First-principles data

* Pb2Rb2Te3 [C2/c, No. 15], (201) slab: r2SCAN+rVV10 surface energy 0.30 J/m²
* NdFeO3 [Pnma], (121) surface: r2SCAN+U+rVV10 surface energy 1.51 J/m²
* In2BaP2 [P63/mmc, No. 194], (10-11) slab: r2SCAN+rVV10 (remark: may be polar) surface energy 0.84 J/m²
* BaCoO2 [Cmcm], (111) surface: r2SCAN meta-GGA surface energy 0.81 J/m²
* InMg2CuS4 [Pmn21, No. 31], (110) slab: r2SCAN meta-GGA surface energy 0.50 J/m²
* Ti8CN2 [C2/m, No. 12], (010) slab: r2SCAN meta-GGA surface energy 2.31 J/m²
* Ti5Ge [Cmmm, No. 65], (001) slab: r2SCAN meta-GGA surface energy 1.77 J/m²
* LaN2 [C2/c, No. 15], (20-1) slab: r2SCAN meta-GGA surface energy 1.06 J/m²
* Hf2TiN [Immm], (105) surface: r2SCAN meta-GGA surface energy 2.14 J/m²
* GaTa2C MAX phase, (10-11) slab: r2SCAN meta-GGA surface energy 2.33 J/m²
* OsTcTi2 [Fm-3m, No. 225], (221) slab: r2SCAN meta-GGA surface energy 3.12 J/m²
* Al12Li [I4/mmm, No. 139], (100) slab: r2SCAN meta-GGA surface energy 0.82 J/m²
* CaMgAl [Imma], (101) surface: r2SCAN meta-GGA surface energy 0.90 J/m²
* GaPd2Y [Pnma, No. 62], (201) slab: r2SCAN meta-GGA surface energy 1.37 J/m²
* orthorhombic zinc tin nitride [Pna21, No. 33], (210) slab: r2SCAN meta-GGA (remark: may be polar) surface energy 1.69 J/m²
* Sn3Ni12Sc [P4/mmm, No. 123], (113) slab: r2SCAN meta-GGA surface energy 1.73 J/m²
* AgBiTe [C2/m], (001) surface: r2SCAN+rVV10 surface energy 0.49 J/m²
* Y15Au16Sb [Fm-3m], (311) surface: r2SCAN meta-GGA surface energy 1.12 J/m²
* Pd8Pu [I4/mmm, No. 139], (110) slab: r2SCAN meta-GGA surface energy 1.56 J/m²
* BeHgSe2 [P-4m2, No. 115], (210) slab: r2SCAN+rVV10 surface energy 0.44 J/m²
* In2La4O [I4/mmm, No. 139], (112) slab: r2SCAN+rVV10 surface energy 0.94 J/m²
* ErTl3Se3 [P21/m, No. 11], (102) slab: r2SCAN meta-GGA surface energy 0.12 J/m²
* Zr5RuSb2 [I4/mcm], (100) surface: r2SCAN meta-GGA surface energy 1.17 J/m²
* Zr5MnBa24O36 [P-3, No. 147], (10-11) slab: r2SCAN meta-GGA surface energy 0.77 J/m²
* MnLu2S4 thiospinel, (311) slab: r2SCAN meta-GGA surface energy 0.83 J/m²
* Ti6ON2 [P42/mnm, No. 136], (113) slab: r2SCAN+rVV10 surface energy 2.53 J/m²
* antimony tribromide (SbBr3) [Pnma, No. 62], (011) slab: r2SCAN+rVV10 surface energy 0.17 J/m²
* chromium gallium carbide (Cr2GaC) [P63/mmc, No. 194], (20-21) slab: r2SCAN meta-GGA surface energy 1.95 J/m²
* AgHg2InTe4 [I-42m], (102) surface: r2SCAN+rVV10 surface energy 0.34 J/m²
* Ga8PdSc2 [P4/mmm, No. 123], (112) slab: r2SCAN meta-GGA surface energy 0.95 J/m²
* Zr6ZnN3 [P21/m, No. 11], (10-1) slab: r2SCAN meta-GGA surface energy 1.83 J/m²
* OsAsSe [P21/c, No. 14], (010) slab: r2SCAN meta-GGA surface energy 1.35 J/m²